Simulation summary

| Compound | System | Functional | Remark | Result |
|---|---|---|---|---|
| the gas-phase reaction W(C6H6)2 → W(C6H6) + C6H6 | - | CCSD(T)//PBE0-D3(BJ) | not checked against measurements; a ground state's spin is unsure | bond dissociation enthalpy at 298 K 402.1 kJ/mol |
| the gas-phase reaction AlBr3(NMe3) → AlBr3 + NMe3 | - | r2SCAN-D4//PBE0-D3(BJ) | this method missed its lab check | bond dissociation enthalpy at 298 K 171.2 kJ/mol |
| the gas-phase reaction SiH3(NHtBu) → SiH3 + NHtBu | - | PBE0-D3(BJ) | not checked against measurements | bond dissociation enthalpy at 298 K 384.0 kJ/mol; reaction entropy at 298 K and 1 bar 170 J/(mol K) |
| the gas-phase reaction SiH2(PMe3) → SiH2 + PMe3 | - | ωB97M-V//PBE0-D3(BJ) | not checked against measurements | bond dissociation enthalpy at 298 K 157.9 kJ/mol; Gibbs energy of reaction at 298 K and 1 bar 116 kJ/mol; Gibbs energy of reaction at 500 K and 1 bar 87 kJ/mol; Gibbs energy of reaction at 700 K and 1 bar 59 kJ/mol |
| gas-phase reaction ZnH(OH) → ZnH + OH | - | ωB97M(2)//PBE0-D3(BJ) | not checked against measurements | bond dissociation enthalpy at 298 K 434.3 kJ/mol |
| gas-phase reaction GeHF3 → GeHF2 + F | - | r2SCAN-D4//PBE0-D3(BJ) | - | bond dissociation enthalpy at 298 K 523.9 kJ/mol |
| gas-phase reaction MnEt(CO)5 → Mn(CO)5 + Et | - | ωB97M-V//PBE0-D3(BJ) | - | bond dissociation enthalpy at 298 K 180.6 kJ/mol; Gibbs energy of reaction at 298 K and 1 bar 124 kJ/mol; Gibbs energy of reaction at 500 K and 1 bar 85 kJ/mol; Gibbs energy of reaction at 700 K and 1 bar 46 kJ/mol |
| gas-phase reaction SiCl3(NHEt) → SiCl3 + NHEt | - | PBE0-D3(BJ) | not checked against measurements | bond dissociation enthalpy at 298 K 413.5 kJ/mol; reaction entropy at 298 K and 1 bar 176 J/(mol K) |
| gas-phase reaction GaMeCl2 → GaCl2 + Me | - | CCSD(T)//PBE0-D3(BJ) | not checked against measurements | bond dissociation enthalpy at 298 K 320.1 kJ/mol |
| gas-phase reaction Co(dmamp)3 → Co(dmamp)2 + dmamp | dmamp: 1-dimethylamino-2-methyl-2-propoxo | ωB97M-V//PBE0-D3(BJ) | not checked against measurements; a ground state's spin is unsure | bond dissociation enthalpy at 298 K 145.5 kJ/mol; Gibbs energy of reaction at 298 K and 1 bar 88 kJ/mol; Gibbs energy of reaction at 500 K and 1 bar 47 kJ/mol; Gibbs energy of reaction at 700 K and 1 bar 5 kJ/mol |
| gas-phase reaction P(nPr)3 → P(nPr)2 + nPr | - | PBE0-D3(BJ) | - | bond dissociation enthalpy at 298 K 286.5 kJ/mol; reaction entropy at 298 K and 1 bar 208 J/(mol K) |
| gas-phase reaction MoI2 → MoI + I | - | r2SCAN-D4//PBE0-D3(BJ) | - | bond dissociation enthalpy at 298 K 250.9 kJ/mol |